Simulation summary

Within DFT-r2SCAN, a cadmium atom occupying a copper lattice site (Cd_Cu) in Cu3Sn (P63/mmc) (substituted fraction x = 1/18) is found to have a lattice constant a of 5.587 Å, a lattice constant c of 4.300 Å, a mean distance from the doped site to its 12 nearest neighbours of 2.802 Å and a change in volume per atom of 3.274 %.
A zinc atom occupying an iron lattice site (Zn_Fe) in monoclinic trisodium hexafluoroferrate (substituted fraction x = 1/4) was studied in DFT-r2SCAN, where its lattice constant a equals 5.438 Å, its lattice constant b equals 5.721 Å, its lattice constant c equals 9.615 Å, its mean distance from the doped site to its 6 nearest neighbours equals 2.000 Å and its change in volume per atom equals 0.006 %.
Within DFT-r2SCAN, an iridium atom occupying a tin lattice site (Ir_Sn) in LiNbO3-type zinc tin trioxide (R3c) (substituted fraction x = 1/8) is found to have a lattice constant a of 5.264 Å, a lattice constant c of 13.96 Å, a mean distance from the doped site to its 6 nearest neighbours of 2.026 Å and a change in volume per atom of -0.671 %.
Within HSE06+D3, MoSeTe (Pnnm) is found to have a lattice constant a of 5.818 Å, a lattice constant b of 13.77 Å, a lattice constant c of 3.372 Å, a density of 7.439 g/cm³, a mean distance to the nearest neighbour of 2.569 Å and a mean spacing of the layers of 6.884 Å.